1. ZrAl3 in I4/mmm, No. 139, pair made of the aluminum vacancy and oxygen in an interstitial position, Al vacancy at the 4e site, D0_23 structure: r²SCAN + defect scattering theory (remark: not checked against measurements) average residual resistivity per at.% over crystal directions, dilute limit 52.5 μΩ cm per at.%, a-axis residual resistivity per atomic percent in the dilute limit 41.5 μΩ cm per at.%, c-axis residual resistivity per atomic percent in the dilute limit 74.4 μΩ cm per at.%
2. PtSi in Pnma, No. 62, oxygen in an interstitial position: LAK + defect scattering theory (remark: not checked against measurements; the crystal distorts easily, so it may depend on the cell; may depend on the cell's size; another form has nearly the same energy) average residual resistivity per at.% over crystal directions, dilute limit 40.9 μΩ cm per at.%